{"compound": "Cl-exchanged OH,H-co-terminated Ge(100)-(2×1) (one OH and one H per dimer, every OH on the same side of the row) with 0.8 OH per nm² converted to Cl", "system": "reaction OH(surface) + HCl(g) → Cl(surface) + H2O(g), 1.28 nm² cell", "method": "rev-vdW-DF2//r2SCAN+rVV10", "remark": "r2SCAN+rVV10 missed its lab check on metals", "mean reaction energy (from zero up to this coverage) [eV]": -0.62}